First-principles data

low-density a-InGaZnO4 (ρ = 5.53 g/cm³), O atom (bonded to 1 In, 1 Ga and 1 Zn; 3.76 Å from the defect) at interstitial H (charge -1; as H on metal; nearest metals In at 1.8 Å, In at 2.3 Å, Ga at 3.2 Å, Zn at 3.5 Å and Ga at 3.5 Å) by DFT (r2SCAN) (remark: not checked against measurements; a learned potential made the glass; usually not the lowest form at this charge; without the cell's charged background, about 0.2 eV higher per unit of positive charge; with the core hole its sign may differ) => initial-state O 1s binding energy relative to the average for oxygen in the defect-free film -0.29 eV, initial-state chemical shift of the O 1s XPS binding energy from the same atom's defect-free value 0.00 eV